According to r²SCAN+rVV10, K2NaCdBr5 (Cmc21) has a K 3p orbital occupancy per atom of 6.0, a centre of gravity of the occupied K 3p states with respect to the top of the valence band of -11.85 eV, a Cd 4d orbital occupancy per atom of 10, a centre of gravity of the occupied Cd 4d states with respect to the top of the valence band of -7.29 eV, a Br 4p orbital occupancy per atom of 5.7 and a centre of gravity of the occupied Br 4p states with respect to the top of the valence band of -1.14 eV.
At the r²SCAN+U level, VW4O12 (Fmmm) shows a V 3d orbital occupancy per atom of 3.1, a centroid of the occupied V 3d PDOS (E_F = 0) of -3.57 eV, a W 5d orbital occupancy per atom of 3.2, a centroid of the occupied W 5d PDOS (E_F = 0) of -6.14 eV, an O 2p orbital occupancy per atom of 4.9 and a centroid of the occupied O 2p PDOS (E_F = 0) of -5.40 eV.
At the r²SCAN+rVV10 level, Ce3IrI3 (I4132) shows an I 5p orbital occupancy per atom of 5.2 and a centroid of the occupied I 5p PDOS (E_F = 0) of -4.52 eV.
At the r2SCAN level, ScAgGa6 (Cmmm) shows a Sc 3d orbital occupancy per atom of 2.0, a centroid of the occupied Sc 3d PDOS (E_F = 0) of -2.17 eV, an Ag 4d orbital occupancy per atom of 9.7, a centroid of the occupied Ag 4d PDOS (E_F = 0) of -5.63 eV, a Ga 4s orbital occupancy per atom of 1.2 and a centroid of the occupied Ga 4s PDOS (E_F = 0) of -5.95 eV.